Calculated properties

[GGA-PBEsol] WCo3, (100) film, about 8 Å thick ({0001} on the underlying hexagonal axes), with Ir for the outermost Co: D(E) averaged from about 0.2 eV below to about 0.2 eV above EF = 0.859 states/eV per atom, degree of spin polarisation around EF = 0.70 %, largest local magnetic moment (spin contribution) = 0.822 Bohr magnetons
[GGA-PBEsol] Hf4ZrC5 in I4/m, #87, (110) face, 5.2 Å thin film: D(E) averaged from about 0.2 eV below to about 0.2 eV above EF = 0.155 states/eV per atom
[r2SCAN meta-GGA] Hf3TiN4 in C2/m, O substituting for N (site 1 of 5), 1 in 24: D(E) averaged from about 0.4 eV below to about 0.4 eV above EF = 0.357 states/eV per atom
[r2SCAN meta-GGA] Ti3GaC in P4/mbm, (100) surface, 11.6 Å film: D(E) averaged from about 0.2 eV below to about 0.2 eV above EF = 0.784 states/eV per atom